DFT results

Compound, Case, Theory, Remark, Result
"(Gd, Ta)-codoped t-ZrO2 (P42/nmc) with dopants on 3.12% and 3.12% of cation sites, respectively", "cell and ions relaxed to zero stress, single Zr30GdTaO64 SQS cell", PBEsol, the same calculation in r2SCAN+rVV10 missed its lab check, relative energy (polar Pca2_1 phase = 0) 23.2 meV per formula unit
adlayer of WCp on W(110), slab cell with a surface area of 1.78 nm², RPBE//rev-vdW-DF2, not checked against measurements; at best metastable in rev-vdW-DF2, "adlayer formation energy per adsorbate at 4.5/nm², with bulk W, gaseous CH4 and gaseous H2 as reference states 6.99 eV"
hcp Ru(0001) / C11b WSi2(110) junction, "stack given from the bottom up, 3/1 in-plane cell matching, maximum strain 2%, parallel close-packed rows", r²SCAN, an idealized interface, interfacial layer separation between the bottom Ru and the top WSi2 2.16 Å; d_min(Ru–Si) across the lower Ru/upper WSi2 interface 2.35 Å; d_min(Ru–W) across the lower Ru/upper WSi2 interface 2.69 Å
Co(0001) (clean surface), "surface Co atom (bonded to H and 9 Co; level with the adsorbate-free surface's top heavy atom; one of 3 alike) beside reacted EtSH (split into C2H5S (on Co) and H (on Co)), at a coverage of 1.19/nm²", PBEsol ΔSCF on r2SCAN+rVV10 geometries, "its lab check passed, but had no case like this; other products may be lower; about the mean of a spin-split line", E_B(Co 2p3/2) − E_B(substrate Co 2p3/2) -0.17 eV